First-principles data

HLE16 gives GaSiO<sub>3</sub> (P-31m) a conduction-band effective mass of 0.44 m_e. MS1 gives B4PAs2Sb (Pmm2) a conduction-band effective mass of 0.30 m_e. DFT (LDA) predicts that TeSe<sub>5</sub> (C2) (remark: doubtful: the gap is so narrow that the bands may be inverted) has a conduction-band effective mass of 0.06 m_e. SOGGA gives CdMg<sub>2</sub>Zn<sub>2</sub>S<sub>2</sub>Te<sub>3</sub> (Cm) a conduction-band effective mass of 0.14 m_e. r2SCAN+D3(BJ) predicts that HfPtSSe<sub>3</sub> (Pm) (remark: doubtful) has a conduction-band effective mass of 0.33 m_e. DFT-PBEsol predicts that Na2H2I3Br (Fmm2) has a conduction-band effective mass of 0.27 m_e. rev-vdW-DF2 predicts that Rb<sub>2</sub>Na<sub>2</sub>HfTe<sub>4</sub> (C222) has a conduction-band effective mass of 1.12 m_e. DFT-PBEsol predicts that Ga<sub>4</sub>PAs<sub>2</sub>Sb (I-42m) has a conduction-band effective mass of 0.04 m_e. DFT-PBEsol gives ScIn<sub>4</sub>N<sub>5</sub> (I4/m) a conduction-band effective mass of 0.13 m_e. DFT-r2SCAN gives HgIn<sub>2</sub>Te<sub>3</sub>Se (Cm) a conduction-band effective mass of 0.11 m_e. r2SCAN+D3(BJ) gives Rb<sub>2</sub>SrCdCl<sub>6</sub> (Fm-3m) a conduction-band effective mass of 0.41 m_e. r2SCAN+SOC predicts that Al7P4Sb3 (R3) has a conduction-band effective mass of 0.32 m_e. DFT-PBEsol predicts that BeZn<sub>2</sub>S<sub>3</sub> (Imm2) has a conduction-band effective mass of 0.22 m_e. DFT-PBEsol gives Fr<sub>2</sub>BaSrF<sub>6</sub> (Fm-3m) a conduction-band effective mass of 0.41 m_e. optB88-vdW predicts that BeHg<sub>3</sub>Te<sub>3</sub>S (R3m) (remark: doubtful: the gap is so narrow that the bands may be inverted) has a conduction-band effective mass of 0.04 m_e. DFT-PBEsol gives CsLi<sub>2</sub>As (R-3m) a conduction-band effective mass of 0.20 m_e. DFT-r2SCAN predicts that Be<sub>3</sub>Hg<sub>2</sub>ZnTe<sub>6</sub> (P3m1) has a conduction-band effective mass of 0.12 m_e. r2SCAN+SOC predicts that AgTlGeBr6 (P312) has a conduction-band effective mass of 0.83 m_e. rSCAN predicts that SrCa<sub>2</sub>O<sub>3</sub> (P-3m1) has a conduction-band effective mass of 0.55 m_e. r2SCAN+D3(BJ) gives Sn<sub>2</sub>TeSe<sub>5</sub>S (Cm) a conduction-band effective mass of 0.43 m_e. BLYP predicts that TlGaCl6 (R-3) has a conduction-band effective mass of 0.46 m_e. rMGGAC predicts that MgCd<sub>3</sub>S<sub>2</sub>Te<sub>2</sub> (Fmm2) has a conduction-band effective mass of 0.22 m_e. DFT-PBEsol gives RbScZnBr<sub>4</sub>Cl<sub>2</sub> (C2) (remark: doubtful) a conduction-band effective mass of 1.24 m_e. DFT-r2SCAN gives SiN<sub>3</sub>Cl (P2<sub>1</sub>/m) a conduction-band effective mass of 1.30 m_e.